PBEsol gives TiRuRh₂ (space group No. 123) a calculated band gap of 0.00 eV.
LDA+SOC gives HfZr₄Cu (space group No. 123) a calculated band gap of 0.00 eV.